The band of the antisymmetric Si-N stretch of N bonded to Hf and three Si (the higher in wavenumber of 2 such; 2 modes per cell) at the reacting site after the step N-H* + HfCl4 → N-HfCl3* + HCl on amorphous Si3N4 with 4.3 NH2 and 4.3 NH per nm² (1.2 nm² cell) was studied in PBEsol (remark: one small patch, and a learned potential made the glass; the product may have lower forms), where its bond length averaged over the stretching bonds equals 1.780 angstrom.
Within B2GP-PLYP-D3(BJ)//ωB97X-D3(BJ), the GaCl2⁻-forming DEA pathway of gaseous GaCl2(hmds), e⁻ + GaCl2(hmds) → GaCl2⁻ + hmds (hmds: bis(trimethylsilyl)amido) (remark: not checked against measurements) is found to have a thermochemical reaction threshold ΔE(0 K) of 1.10 eV.
Within LDA, polar orthorhombic ZrO2 (space group 29) with cation-site Ho at 6.25% and compensating O vacancies on 1.56% of the O sublattice (fully relaxed, single Zr30Ho2O63 SQS) (remark: not checked against measurements) is found to have an average high-frequency dielectric constant ε_∞ of 5.41.
Within r2SCAN ΔSCF, an In atom (neighbours O at 2.04, 2.04, 2.05 and 2.12 Å; nearest metal In at 3.21 Å) in In2O3 in the amorphous phase (sample 7, generated by quenching, no defect introduced) (remark: not checked against measurements; a learned potential made the glass) is found to have an In 3d core-level binding energy shift relative to the In average in the defect-free film of 0.35 eV.
W(NtBu)2(NMe2)2 adsorbed on bare In0.5Ga0.5As(110) (undissociated, 0.51 molecules/nm²) was studied in r2SCAN+rVV10 (remark: the alloy is an ordered stand-in), where its q_ads (Bader, net) equals 0.04 e and its adsorbate-induced shift of the vacuum level equals -1.05 eV.
an isolated Pd adatom on Ru(0001) was studied in RPBE (remark: the same calculation in r2SCAN+rVV10 missed its lab check on barriers), where its ΔE_hop, easy direction equals 0.131 eV.
Cleavage fracture along a (10-10) sheet of H_i defects in GaN (P63mc) (wurtzite, 6.04 H atoms/nm² (1 per primitive surface cell), charge-neutral supercell, cleaved across an interlayer spacing of 1.84 Å, both faces terminated by Ga and N) was studied in r2SCAN, where its max. atomic magnetic moment (rigid cleavage, fully separated) equals 0.24 Bohr magnetons.
Tc_Al in AlN (total magnetic moment 1 μB for q = +1 and 0 μB for q = 0) was studied in HSE06 (remark: such energies were too low in their lab check), where its vertical optical emission energy, conduction band to defect, charge +1 before capture equals 2.07 eV, its vertical excitation energy from the defect level to the CBM, initial charge state 0 equals 3.44 eV, its E_em for hole capture at q = 0 (vertical, if radiative) equals 2.15 eV and its vertical excitation energy from the VBM to the defect level, initial charge state +1 equals 3.52 eV.
Within r2SCAN, sulfur diffusion along the Σ=5 (001) twist boundary of face-centred cubic Rh (remark: this method missed its lab check) is found to have a substitutional sulfur energy relative to the most stable sulfur state there of 0.00 eV, a ΔE(S_Rh–V_Rh) vs. the lowest-energy S configuration there of 0.73 eV and a S interstitial(cy) energy relative to the S ground-state configuration there of 0.16 eV.
AlEt3 adsorbed on hydroxylated wurtzite ZnO(0001), with 5.6 bridging OH per nm² (undissociated, 0.92 molecules/nm²) was studied in HSE06-D3//r2SCAN+rVV10 (remark: not checked against measurements; the slab has an unscreened polarization field; counts from the monomer, though the vapour can be largely dimers; at best metastable, as a reacted form is lower in r2SCAN+rVV10; a bond of the surface opens), where its adsorbate binding energy E_b (more negative = stronger binding) equals -2.85 eV.
the polar Pca2₁ phase of Hf0.5Zr0.5O2 with 12.5 cat.% Ti (ε_xx = ε_yy = 0% referred to the polar phase's (001) plane, this phase's own lowest-energy orientation, one SQS realization, Hf14Zr14Ti4O64) was studied in r2SCAN+rVV10, where its V per cation equals 32.94 Å^3 and its mean of the two in-plane normal stresses (positive in tension) equals -0.1 GPa.
C on La's site in hexagonal La2O3 (P-3m1) (net spin 1 μB at charge -2 and 2 μB at charge -3, in a metastable form at charge -3) was studied in HSE06 (remark: it has rearranged away from the named sites; one charge is never the lowest (negative U); the same atoms are lower as another defect; the host itself traps this carrier about as well), where its (2−/3−) triple acceptor level above the valence band equals 4.91 eV and its (2−/3−) triple acceptor level below the conduction band equals 0.32 eV.